Calculations on BaMg<sub>2</sub>V<sub>2</sub>O<sub>8</sub> in R-3 with r2SCAN yield a K/μ of 1.56, a speed of sound (longitudinal) of 5.74 km/s, a shear-wave speed c<sub>s</sub> of 3.38 km/s, an average acoustic velocity of 3.74 km/s, a T<sub>D</sub> of 476 K and an amorphous limit of the lattice thermal conductivity of 1.3 W/m-K. Calculations on Tl2UBr8 in C2/m with r2SCAN+rVV10 yield a U–Br nearest-neighbor distance of 2.67 angstrom and a Tl–Br nearest-neighbor distance of 2.98 angstrom. Calculations on Ba<sub>6</sub>InI<sub>5</sub> in C2/m with r2SCAN+rVV10 yield a Ba 5p electron count per atom (filled states) of 6.0, an occupied Ba 5p band center relative to the Fermi level of -14.99 eV, an In 5s electron count per atom (filled states) of 1.6, an occupied In 5s band center relative to the Fermi level of -4.67 eV, an In 5p electron count per atom (filled states) of 4.0 and an occupied In 5p band center relative to the Fermi level of -0.65 eV. With r2SCAN, we obtain for Fe<sub>6</sub>RhPt in P4/mmm a wavelength of the reflectance dip of 390 nm and a reflectance at the dip of 52 %. With r2SCAN, we obtain for Na<sub>2</sub>AcInS<sub>4</sub> in Imma an enthalpy of formation of -1.54 eV atom⁻¹. Calculations on NaHg<sub>2</sub>InS<sub>4</sub> in I-42m with HSE06 yield a calculated band gap E<sub>g</sub> of 1.57 eV. With r2SCAN+rVV10, we obtain for KLa2AgS4 in Cmcm a mean net atomic charge of K from Bader analysis of 0.84 e, a mean net atomic charge of Ag from Bader analysis of 0.26 e, a mean net atomic charge of La from Bader analysis of 1.90 e and a mean net atomic charge of S from Bader analysis of -1.23 e. With r2SCAN+U, we obtain for Mg<sub>3</sub>FeO<sub>4</sub> in P2<sub>1</sub>/m a maximum local spin magnetic moment μ<sub>spin</sub> within a sphere of 3.41 Bohr magnetons. Calculations on WPd<sub>4</sub>Pt in P2/m with r2SCAN yield a DOS at E<sub>F</sub> of 0.72 per eV per atom. Calculations on Zr<sub>2</sub>VPd in P4/mmm with r2SCAN yield a hyperbolic bandwidth of 0.00 eV and a ⟨ε<sub>2</sub>^inter⟩ (800–2500 nm) of 47. Calculations on CoTcO<sub>4</sub>Cl in P-1 with r2SCAN+U+rVV10 yield a total magnetic moment per atom of 0.43 μ_B/atom. Calculations on Na<sub>3</sub>Ce<sub>2</sub>NpSe<sub>6</sub> in C2/m with HSE06 yield a calculated direct band gap of 2.20 eV. Calculations on Pt<sub>9</sub>GaSn<sub>2</sub> in P4/mmm with r2SCAN yield a CIE 1976 lightness of 84, an a* of -2, a CIELAB b* of 2 and a chroma in the CIE L*a*b* colour space of 3. Calculations on YZrTe<sub>3</sub> in C2/m with r2SCAN+rVV10 yield an enthalpy of formation of -1.29 eV atom⁻¹. With HSE06, we obtain for C<sub>20</sub>H<sub>44</sub>N<sub>4</sub>NiO<sub>4</sub>P<sub>2</sub>S<sub>4</sub> in P-1 a calculated direct band gap of 3.85 eV and a calculated energy gap including spin-orbit interaction of 3.83 eV. With r2SCAN, we obtain for Sc6Si5 in Ibam a R(450 nm) of 51 %, a R(550 nm) of 49 %, a R(633 nm) of 53 % and a R(650 nm) of 54 %. With r2SCAN+rVV10 shifted to the HSE06 gap, we obtain for tin(II) thiocyanate in P-1 an optical absorption edge at 1 μm⁻¹ (direct transitions only) of 3.27 eV, a calculated absorption threshold measured from the band-gap energy of 0.11 eV, an optical absorption edge at 10 μm⁻¹ (direct transitions only) of 3.33 eV, a direct optical absorption coefficient α at λ = 589 nm of 0.00 per μm and a photovoltaic efficiency limit of a 0.5 μm film from direct optical transitions of 2.4 %. With r2SCAN, we obtain for HfCoNiSn in F-43m an atomic volume of 15.2 Å^3/atom. With r2SCAN shifted to the HSE06 gap, we obtain for Pb<sub>5</sub>Ga<sub>3</sub>F<sub>19</sub> in I4cm a long-wavelength refractive index of 1.68, an electronic contribution to the dielectric constant of 2.83, a refractive index at a wavelength of 589 nm of 1.70, an optical birefringence (λ → ∞) of 0.020, a birefringence (λ = 589 nm) of 0.021 and an Abbe number of 47. With r2SCAN, we obtain for Pd12AlBi3 in No. 123 a Bi 6p electron count per atom (filled states) of 2.9 and an occupied Bi 6p band center relative to the Fermi level of -4.80 eV. With r2SCAN+U+rVV10, we obtain for KNiRuCl<sub>6</sub> in P312 a Ru–Cl nearest-neighbor distance of 2.37 angstrom, a Ni–Cl nearest-neighbor distance of 2.40 angstrom and a K–Cl nearest-neighbor distance of 3.07 angstrom. Calculations on La2RuGa2 in C2/m with r2SCAN yield a Drude plasma energy ħΩ_p of 1.94 eV, a Fermi velocity v<sub>F</sub> (rms) of 2.73 ×10⁵ m/s, a ρ<sub>0λ</sub> product of 38.6 ×10⁻¹⁶ Ω m², a minimum plasma frequency of 1.79 eV, a highest plasma frequency ω<sub>p</sub> in any direction of 2.15 eV and a best-axis ρλ of 34.9 ×10⁻¹⁶ Ω m². With r2SCAN, we obtain for Ca<sub>3</sub>LaNi<sub>8</sub> in R3m an elastic tensor component C<sub>11</sub> of 157 GPa, an elastic tensor component C<sub>12</sub> of 75.5 GPa, an elastic tensor component C<sub>13</sub> of 70.8 GPa, an elastic tensor component C<sub>33</sub> of 161 GPa, an elastic tensor component C<sub>44</sub> of 33.3 GPa and an elastic tensor component C<sub>14</sub> of -8.1 GPa. With r2SCAN, we obtain for SrNdAl<sub>3</sub>O<sub>7</sub> in Cmm2 an Al–O nearest-neighbor distance of 1.73 angstrom, a Nd–O nearest-neighbor distance of 2.35 angstrom and a Sr–O nearest-neighbor distance of 2.54 angstrom.